Simulation summary

Formula, Symmetry, Case, Method, Remark, Energy relative to the Pa-3 structure [meV/atom]
nickel ditelluride, P6_3/mmc, -, revTPSS, doubtful: it includes the strain energy of another functional's geometry, 61.19
magnesium difluoride, Imma, initial structure: Imma, r2SCAN, doubtful: it includes the strain energy of another functional's geometry, 103.3